Computed values

hydroxyl-covered monoclinic ZrO$_2$(-111) with a bridging OH density of 4.5 × 10¹⁴ cm⁻², surface Zr atom (bonded to 6 O, and to Cl of the adsorbate; 1.6 Å below the adsorbate-free surface's top heavy atom) beside reacted SOCl2 (split into OS (on O and Zr), HCl (with H from the slab, on Zr) and Cl (on Zr)), at a coverage of 0.75/nm² by r2SCAN ΔSCF on r2SCAN+rVV10 geometries (remark: its lab check passed, but had no case like this; its calibration, in a metal, may not carry over; other products may be lower; less sure for a transition metal in a compound) → Zr 3d5/2 core ionization energy (relative to the vacuum level of the surface with no adsorbate, calibrated using one experimental peak) 185.87 eV